Simulation summary

A complex of interstitial hydrogen and interstitial fluorine in zinc-blende Si₀.₅Ge₀.₅ (ordered alloy phase, net charge 0, trigonal (C3v) defect symmetry) was studied in RPBE at r2SCAN's lattice, where its length of the H–Ge bond at the defect center in a supercell of 64 lattice sites with single-k-point sampling equals 1.589 Å and its length of the F–Si bond at the defect center in a supercell of 64 lattice sites with single-k-point sampling equals 1.741 Å.